Computed values

crystal; space group; case; theory; result; expt.
orthorhombic cobalt gallium sulfide (CoGaS); Pmn21; constrained to the IrGaS lattice; r²SCAN; frequency of the lowest Γ-point optical mode (negative values denote imaginary frequencies) 67.02 cm^-1; -
rhombohedral KNbO3; -; +1% isotropic strain within the (11-20) plane; GGA-PBEsol; "frequency of the lowest Γ-point optical mode (negative values denote imaginary frequencies) 166.5 cm^-1; mean electronic dielectric constant ε∞ 5.394; direction-averaged n(0) 2.322"; unstrained KNbO3 (Amm2): electronic permittivity = 4.69, refractive index = 2.21 (single crystal)
rhombohedral Hg2Zn5STe6; R3m; -; PET-OMat-S (machine-learned potential); frequency of the lowest Γ-point optical mode (negative values denote imaginary frequencies) 15.55 cm^-1; -
rhombohedral Sb2S2Se; R-3m; -0.75% isotropic strain within the (0001) plane; PET-MAD-S 1.6+D3(BJ) (machine-learned potential); frequency of the lowest Γ-point optical mode (negative values denote imaginary frequencies) 56.06 cm^-1; -
orthorhombic lanthanum zinc silicide (La2ZnSi); Pmc21; -; GGA-PBEsol; frequency of the lowest Γ-point optical mode (negative values denote imaginary frequencies) 51.97 cm^-1; -
TiWCrC3; P3m1; on the lattice of TiWTaC3; r²SCAN; frequency of the lowest Γ-point optical mode (negative values denote imaginary frequencies) 37.10 cm^-1; -
tetragonal ordered CsNaSe0.5Te0.5; P4mm; -; GGA-PBEsol; "frequency of the lowest Γ-point optical mode (negative values denote imaginary frequencies) 43.91 cm^-1; mean electronic dielectric constant ε∞ 4.374; direction-averaged n(0) 2.091; optical anisotropy Δn (ne − no) -0.020"; -
orthorhombic Bi2SiO5; Cmc21; shear strain of +2.4% between the [001] and [010] directions; r²SCAN; "frequency of the lowest Γ-point optical mode (negative values denote imaginary frequencies) 56.48 cm^-1; mean electronic dielectric constant ε∞ 4.549; direction-averaged n(0) 2.133"; -